Computed values

formula, symmetry, system, method, remark, result
HgZn2Te3, Cc, "Zn self-interstitial, growth conditions giving the lowest defect formation energy", r²SCAN+rVV10 with HSE06 band edges, further charges may be stable, ΔE_f(q = +1) with the Fermi energy at the VBM 1.42 eV; ΔE_f(q = 0) with the Fermi energy at the VBM 2.07 eV
2H-MoS2, P63/mmc, "B on Mo's site, in the growth that favours it most", r²SCAN+rVV10 with HSE06 band edges, -, ΔE_f(q = -1) with the Fermi energy at the VBM 4.15 eV